Simulation summary

Q: What does DFT (LDA) give for a 6-layer stack of MoS2 in AbA BcB CaC AbA BcB CaC stacking (sites lettered from the bottom, anions in capitals) (remark: not checked against measurements)?
A: The valence band maximum with respect to the top-surface vacuum level is -5.533 eV and the CBM vs. vacuum (top surface) is -4.889 eV.

Task: estimate the HSE06 on r2SCAN+rVV10 geometries result for the AbA BcB CaC AbA BcB CaC AbA polytype of 7-layer WS₂ (sites labeled bottom to top, uppercase for anions and lowercase for cations) (remark: not checked against measurements).
Answer: Γ-point valence band edge referenced to the upper vacuum level -5.603 eV, projected weight of the highest-energy valence band state on layer 1 from the bottom 0.00 %, projected weight of the highest-energy valence band state on layer 2 from the bottom 1 %, projected weight of the highest-energy valence band state on layer 3 from the bottom 4 %, projected weight of the highest-energy valence band state on layer 4 from the bottom 14 % and projected weight of the highest-energy valence band state on layer 5 from the bottom 32 %